r2SCAN run on orthorhombic Ir3Li in Imm2, no. 44 finished: Drude plasma frequency = 6.21 eV, vF,rms = 5.61 ×10⁵ m/s, electrical resistivity times electron MFP = 7.73 ×10⁻¹⁶ Ω m², minimum plasma frequency = 4.78 eV, ħω_p (max) = 7.77 eV, figure of merit ρλ along the optimal transport axis = 5.52 ×10⁻¹⁶ Ω m²
r2SCAN run on rhombohedral ordered La2AgIn0.5Al0.5 in R-3m, no. 166 finished: Drude plasma frequency = 2.43 eV, vF,rms = 2.90 ×10⁵ m/s, electrical resistivity times electron MFP = 29.3 ×10⁻¹⁶ Ω m², minimum plasma frequency = 2.35 eV, ħω_p (max) = 2.46 eV, figure of merit ρλ along the optimal transport axis = 27.9 ×10⁻¹⁶ Ω m²
r2SCAN run on tetragonal Ga2La3 in P4/mbm, no. 127 finished: Drude plasma frequency = 3.00 eV, vF,rms = 3.36 ×10⁵ m/s, electrical resistivity times electron MFP = 19.9 ×10⁻¹⁶ Ω m², minimum plasma frequency = 2.33 eV, ħω_p (max) = 3.28 eV, figure of merit ρλ along the optimal transport axis = 16.8 ×10⁻¹⁶ Ω m²
r2SCAN run on orthorhombic B6Nb2Ta3 in Cmmm, no. 65 finished: Drude plasma frequency = 5.10 eV, vF,rms = 6.75 ×10⁵ m/s, electrical resistivity times electron MFP = 13.2 ×10⁻¹⁶ Ω m², minimum plasma frequency = 4.84 eV, ħω_p (max) = 5.33 eV, figure of merit ρλ along the optimal transport axis = 12.2 ×10⁻¹⁶ Ω m²
r2SCAN run on tetragonal AgAuLaSi2 in I-4m2, no. 119 finished: Drude plasma frequency = 4.53 eV, vF,rms = 7.63 ×10⁵ m/s, electrical resistivity times electron MFP = 19.0 ×10⁻¹⁶ Ω m², minimum plasma frequency = 4.41 eV, ħω_p (max) = 4.59 eV, figure of merit ρλ along the optimal transport axis = 17.5 ×10⁻¹⁶ Ω m²
r2SCAN run on orthorhombic CaSe3Y2 in Immm, no. 71 finished: Drude plasma frequency = 4.76 eV, vF,rms = 7.49 ×10⁵ m/s, electrical resistivity times electron MFP = 16.8 ×10⁻¹⁶ Ω m², minimum plasma frequency = 3.88 eV, ħω_p (max) = 5.25 eV, figure of merit ρλ along the optimal transport axis = 14.8 ×10⁻¹⁶ Ω m²
r2SCAN run on Au14SnAs in Amm2 finished: Drude plasma frequency = 4.97 eV, vF,rms = 7.65 ×10⁵ m/s, electrical resistivity times electron MFP = 16.4 ×10⁻¹⁶ Ω m², minimum plasma frequency = 4.53 eV, ħω_p (max) = 5.21 eV, figure of merit ρλ along the optimal transport axis = 14.9 ×10⁻¹⁶ Ω m²
r2SCAN run on tetragonal BS2SeY4 in I-4m2, no. 119 finished: Drude plasma frequency = 3.40 eV, vF,rms = 6.33 ×10⁵ m/s, electrical resistivity times electron MFP = 27.9 ×10⁻¹⁶ Ω m², minimum plasma frequency = 2.83 eV, ħω_p (max) = 3.65 eV, figure of merit ρλ along the optimal transport axis = 25.3 ×10⁻¹⁶ Ω m²
r2SCAN run on tetragonal Ga4Pd in P-421c, no. 114 finished: Drude plasma frequency = 6.12 eV, vF,rms = 8.70 ×10⁵ m/s, electrical resistivity times electron MFP = 12.2 ×10⁻¹⁶ Ω m², minimum plasma frequency = 4.90 eV, ħω_p (max) = 6.64 eV, figure of merit ρλ along the optimal transport axis = 10.4 ×10⁻¹⁶ Ω m²
r2SCAN run on tetragonal ordered La2Mg0.5Zn2.5 in P4/mmm, no. 123 finished: Drude plasma frequency = 3.56 eV, vF,rms = 3.99 ×10⁵ m/s, electrical resistivity times electron MFP = 17.8 ×10⁻¹⁶ Ω m², minimum plasma frequency = 2.78 eV, ħω_p (max) = 3.89 eV, figure of merit ρλ along the optimal transport axis = 14.9 ×10⁻¹⁶ Ω m²
r2SCAN run on trigonal Ag2Mg7 in P-3m1, no. 164 finished: Drude plasma frequency = 6.23 eV, vF,rms = 10.0 ×10⁵ m/s, electrical resistivity times electron MFP = 13.8 ×10⁻¹⁶ Ω m², minimum plasma frequency = 5.55 eV, ħω_p (max) = 6.55 eV, figure of merit ρλ along the optimal transport axis = 12.8 ×10⁻¹⁶ Ω m²
r2SCAN run on tetragonal InMnNi2 in I4/mmm, no. 139 finished: Drude plasma frequency = 6.68 eV, vF,rms = 7.66 ×10⁵ m/s, electrical resistivity times electron MFP = 9.44 ×10⁻¹⁶ Ω m², minimum plasma frequency = 6.18 eV, ħω_p (max) = 7.59 eV, figure of merit ρλ along the optimal transport axis = 6.40 ×10⁻¹⁶ Ω m²
r2SCAN+rVV10 run on monoclinic BiSe2TeY4 in P2/m, no. 10 finished: Drude plasma frequency = 3.46 eV, vF,rms = 5.73 ×10⁵ m/s, electrical resistivity times electron MFP = 24.7 ×10⁻¹⁶ Ω m², minimum plasma frequency = 2.83 eV, ħω_p (max) = 3.79 eV, figure of merit ρλ along the optimal transport axis = 20.9 ×10⁻¹⁶ Ω m²
r2SCAN+rVV10 run on trigonal InS2Ti in P3m1, no. 156 finished: Drude plasma frequency = 4.35 eV, vF,rms = 5.32 ×10⁵ m/s, electrical resistivity times electron MFP = 15.4 ×10⁻¹⁶ Ω m², minimum plasma frequency = 1.88 eV, ħω_p (max) = 5.16 eV, figure of merit ρλ along the optimal transport axis = 11.2 ×10⁻¹⁶ Ω m²
r2SCAN run on Ni4Rh3Zn in I4/mmm finished: Drude plasma frequency = 4.37 eV, vF,rms = 3.30 ×10⁵ m/s, electrical resistivity times electron MFP = 10.2 ×10⁻¹⁶ Ω m², minimum plasma frequency = 3.42 eV, ħω_p (max) = 4.77 eV, figure of merit ρλ along the optimal transport axis = 8.94 ×10⁻¹⁶ Ω m²
r2SCAN run on Ca2Co3As4 in P-4m2 finished: Drude plasma frequency = 3.76 eV, vF,rms = 4.37 ×10⁵ m/s, electrical resistivity times electron MFP = 16.2 ×10⁻¹⁶ Ω m², minimum plasma frequency = 3.47 eV, ħω_p (max) = 3.89 eV, figure of merit ρλ along the optimal transport axis = 14.6 ×10⁻¹⁶ Ω m²
r2SCAN run on tetragonal In3ScZr12 in P4/mmm, no. 123 finished: Drude plasma frequency = 2.56 eV, vF,rms = 2.38 ×10⁵ m/s, electrical resistivity times electron MFP = 19.4 ×10⁻¹⁶ Ω m², minimum plasma frequency = 2.28 eV, ħω_p (max) = 2.69 eV, figure of merit ρλ along the optimal transport axis = 17.1 ×10⁻¹⁶ Ω m²
r2SCAN run on RhAs4 in P21/c finished: Drude plasma frequency = 3.51 eV, vF,rms = 6.88 ×10⁵ m/s, electrical resistivity times electron MFP = 29.2 ×10⁻¹⁶ Ω m², minimum plasma frequency = 1.63 eV, ħω_p (max) = 4.20 eV, figure of merit ρλ along the optimal transport axis = 20.9 ×10⁻¹⁶ Ω m²
r2SCAN run on Ti5NbAl6 in Immm finished: Drude plasma frequency = 3.19 eV, vF,rms = 3.36 ×10⁵ m/s, electrical resistivity times electron MFP = 18.1 ×10⁻¹⁶ Ω m², minimum plasma frequency = 3.04 eV, ħω_p (max) = 3.41 eV, figure of merit ρλ along the optimal transport axis = 14.8 ×10⁻¹⁶ Ω m²
r2SCAN run on tetragonal Ni4P2U in P42/mnm, no. 136 finished: Drude plasma frequency = 2.32 eV, vF,rms = 1.90 ×10⁵ m/s, electrical resistivity times electron MFP = 19.7 ×10⁻¹⁶ Ω m², minimum plasma frequency = 1.88 eV, ħω_p (max) = 3.02 eV, figure of merit ρλ along the optimal transport axis = 13.6 ×10⁻¹⁶ Ω m²
r2SCAN run on tetragonal Ag2BaIn2 in I4/mmm, no. 139 finished: Drude plasma frequency = 5.25 eV, vF,rms = 7.07 ×10⁵ m/s, electrical resistivity times electron MFP = 13.6 ×10⁻¹⁶ Ω m², minimum plasma frequency = 3.75 eV, ħω_p (max) = 5.86 eV, figure of merit ρλ along the optimal transport axis = 10.9 ×10⁻¹⁶ Ω m²
r2SCAN+rVV10 run on Ag4GeTe4 in Cmcm finished: Drude plasma frequency = 0.44 eV, vF,rms = 2.38 ×10⁵ m/s, electrical resistivity times electron MFP = 686 ×10⁻¹⁶ Ω m², minimum plasma frequency = 0.29 eV, ħω_p (max) = 0.64 eV, figure of merit ρλ along the optimal transport axis = 330 ×10⁻¹⁶ Ω m²
r2SCAN run on cubic Cr3Ga in Fm-3m, no. 225 finished: Drude plasma frequency = 1.69 eV, vF,rms = 3.14 ×10⁵ m/s, electrical resistivity times electron MFP = 58.7 ×10⁻¹⁶ Ω m², transport spin polarization = -24 %
r2SCAN run on Ca2Au3ZnAl4 in P-4m2 finished: Drude plasma frequency = 5.61 eV, vF,rms = 7.70 ×10⁵ m/s, electrical resistivity times electron MFP = 12.3 ×10⁻¹⁶ Ω m², minimum plasma frequency = 4.46 eV, ħω_p (max) = 6.10 eV, figure of merit ρλ along the optimal transport axis = 10.3 ×10⁻¹⁶ Ω m²